DFT results

We ran LAK on r²SCAN geometries on an O atom (bonded to 3 Ga; 2.31 Å from the defect) at interstitial H (charge -1; as a hydroxyl; nearest metals Ga at 2.3 Å, Zn at 2.4 Å, Ga at 2.7 Å, Ga at 2.8 Å and Zn at 2.9 Å) in amorphous GaZnO_x (Ga/Zn = 1/2) (remark: such values missed their lab check; a learned potential made the glass; metals trap two of the electrons, and in HSE06 such forms are almost never as stable as charge +1) and found that its quadrupole coupling C_Q of ¹⁷O is 5.06 MHz. When one Mg interstitial in FSG (SiOF) with 7% F (charge state +2, averaged over cells) is calculated with DD-PBE0 on r²SCAN geometries (remark: not checked against measurements; the glass is a bond-switching model), the barrier to migrate 10 Å from its lowest site is 1.31 eV. When the reaction AlH(Cp)* → Al(Cp)* + H* on Al-terminated Al3Ta(110) is calculated with harmonic transition-state theory on r²SCAN+rVV10//rev-vdW-DF2 (remark: the same calculation in rev-vdW-DF2 missed its lab check on barriers; the saddle is mainly another motion than the bond's breaking), the log10 of the forward rate constant in s⁻¹ (200 °C) is 5.9, the log10 of the forward rate constant in s⁻¹ (300 °C) is 7.2 and the log10 of the forward rate constant in s⁻¹ (400 °C) is 8.2. When monoclinic (P21/c) ZrO2 with Si on 6.25% of the cation sites (stress-free, one quasi-random Zr30Si2O64 cell) is calculated with DFT (LDA) (remark: not checked against measurements), the computed band gap (counting any defect levels) is 3.70 eV. We ran rev-vdW-DF2 with spin-orbit coupling on 4L MoSe2 (AbA/BcB/AbA/BcB) (anions in capital letters, lowest plane first, gate-doped equally from both sides, carrier distribution at 300 K, atoms not allowed to move) (remark: not checked against measurements) and found that its share of the carriers on layer 3 from the bottom with 1×10¹³ electrons per cm² is 0.37, its share of the carriers on layer 4 from the bottom with 1×10¹³ electrons per cm² is 0.15, its share of the carriers on layer 1 from the bottom with 3×10¹³ electrons per cm² is 0.23, its share of the carriers on layer 2 from the bottom with 3×10¹³ electrons per cm² is 0.26, its share of the carriers on layer 3 from the bottom with 3×10¹³ electrons per cm² is 0.32 and its share of the carriers on layer 4 from the bottom with 3×10¹³ electrons per cm² is 0.19. We ran ωB97M-V//ωB97X-D3(BJ) on the gas-phase dissociation GaCl2(AsH3)⁺ → GaCl(AsH3)⁺ + Cl (remark: not checked against measurements) and found that its dissociation energy at 0 K is 3.87 eV. We ran DFT (LDA) on polar orthorhombic ZrO2 (space group 29) with cation-site Er at 6.25% and compensating O vacancies on 1.56% of the O sublattice (film orientation (001), -2% biaxial strain, Zr30Er2O63 simulation cell, one quasi-random structure) (remark: not checked against measurements) and found that its lattice constant a is 5.115 Å, its lattice constant b is 4.930 Å and its lattice constant c is 5.134 Å. When gaseous Mo(MeCp)⁻ (septet, anion of: (methylcyclopentadienyl)molybdenum) is calculated with r²SCAN-D4//ωB97X-D3(BJ) (remark: the singlet is spin-contaminated, so the true gap may differ much), the electronic energy of the singlet relative to the septet is 0.86 eV. When Pt_{Si} in quartz (silicon(IV) oxide) [P3221] (charge +1, spin 1/2, about C2 symmetry, nucleus: Pt with 4 O at 1.83 to 1.89 Å, part of the defect and with the most spin) is calculated with DD-PBE0 on HSE06 geometries (remark: transition-metal guests' couplings missed their lab check; the ground state is unsure; much of the isotropic part may be the PAW potential's error; the orbital term is left out, and may be large), the isotropic ¹⁹⁵Pt hyperfine coupling a is -1414 MHz. When RuI2 adsorbed on Ru/Si-terminated CsCl-type RuSi(110) is calculated with optB88-vdW//rev-vdW-DF2 (remark: the same calculation in rev-vdW-DF2 missed its lab check), the formation energy (against Ru(s), HI(g) and H2(g)) is -2.28 eV. We ran r²SCAN+rVV10 on polar orthorhombic (Pca21) ZrO2 with Al on 3.12% of the cation sites, Ga on 3.12% of the cation sites and compensating vacancies on 1.56% of the O sites (stress-free, one quasi-random Zr30AlGaO63 cell, uniform polarization reversal with the polar and spacer layers swapping roles) and found that its volume per cation site (at the transition state) is 33.81 Å³ and its computed band gap (at the transition state) is 3.99 eV. We ran DFT-r2SCAN on an α-In2Se3-type monolayer of In2S3 (at +1% biaxial strain, in a form with sixfold metals and the middle anion moved along a lattice vector, on the polar form's lattice) (remark: not checked against measurements) and found that its energy relative to the polar form is 48.30 meV per 5-atom cell. We ran PBEsol on HSE06 geometries on a vacancy of O next to a vacancy of O in HfO2 [Pca21] (charge -1, spin 1/2, on the O site with 4 Hf at a mean 2.18 Å and the O site with 4 Hf at a mean 2.18 Å, about C1 symmetry, nucleus: O with 3 Hf at 2.02 to 2.16 Å, 3.59 Å from the atom with the most spin) (remark: this charge is never the stable one; the electron may be partly the host's own) and found that its isotropic ¹⁷O hyperfine coupling a is -10.3 MHz, its axial ¹⁷O hyperfine coupling b (A∥ = a + 2b) is -2.81 MHz, its quadrupole coupling eQVzz/h of ¹⁷O is 1.57 MHz and its net spin on the atom (in its Voronoi cell) is 0.041 electrons. We ran scalar-relativistic r²SCAN on an isolated system of one neutral molybdenum atom and one neutral bismuth atom (ΔE = E_pair − ΣE_atom, lowest electronic state identified) (remark: not checked against measurements; lacks spin-orbit coupling, which matters here) and found that its interaction energy (2 Å apart) is 3.303 eV, its interaction energy (2.2 Å apart) is -0.081 eV and its interaction energy (2.4 Å apart) is -1.361 eV. When hexafluoroacetylacetone (enol) adsorbed on bare TiN(100) (0.86 intact molecules per nm²) is calculated with vdW-DF2 (remark: the same calculation in r2SCAN+rVV10 missed its lab check; at best metastable, as a reacted form is lower in r2SCAN+rVV10), the adsorption energy (negative if bound) is -2.59 eV. We ran r²SCAN+rVV10 on antipolar orthorhombic (Pbca) HfO2 doped with 3.12 cat.% Mn, charge-compensated by oxygen vacancies on 1.56% of the O sites (cell and ions relaxed to zero stress, single Hf31MnO63 SQS cell) (remark: not checked against measurements) and found that its energy relative to the polar Pca21 phase is -16.5 meV per formula unit.